First-principles data

tetragonal lanthanum niobium manganese germanide (LaNbMnGe2) in No. 119, (100) facet, 8.1 Å film by BEEF-vdW -> E_vac − EF 3.9 eV
trigonal intermetallic Ni2AuSn2 in No. 156, (11-20) facet, 8.5 Å film by r²SCAN+rVV10 -> E_vac − EF 4.7 eV
rhombohedral titanium chromium carbide (Ti2Cr2C3) in No. 166, (10-11) facet, 10.1 Å film by DFT (r2SCAN) (remark: doubtful) -> E_vac − EF 4.2 eV
trigonal intermetallic FeCo2 in No. 164, (10-10) facet, 10.2 Å film by DFT (r2SCAN) -> E_vac − EF 4.2 eV
intermetallic Ti2Sn, slab cut parallel to the (10-10) plane, about 8 Å thick, with Pb for the outermost Sn by WC -> E_vac − EF 4.2 eV
hexagonal In in No. 176, (11-20) facet, 8.8 Å film by hybrid DFT (HSE06) -> E_vac − EF 3.8 eV; vs measured: In (tetragonal, I4/mmm): work function = 4.12 eV
tetragonal intermetallic RhPtCu4 in No. 123, (110) facet, 3.8 Å film by DFT (r2SCAN) -> E_vac − EF 5.1 eV
tetragonal intermetallic HfNi2Cu in No. 139, (100) facet, 3.8 Å film by AM05 -> E_vac − EF 3.7 eV
tetragonal intermetallic Sr4Mg3 in No. 139, (101) facet, 8.1 Å film by DFT (LDA) -> E_vac − EF 2.7 eV
monoclinic AsIrSb in No. 14, (001) facet, 8.8 Å film by DFT (LDA) -> E_vac − EF 4.9 eV
CaCu2Al in P63/mmc, (10-10) surface, 10.9 Å film by r²SCAN+D3(BJ)-ATM -> E_vac − EF 3.2 eV
S3Sn2Te, Nb_{Sn} (next to 4 S and 2 Te) in a sheet, 1 in 12 by hybrid DFT (HSE06) -> E_vac − EF 5.6 eV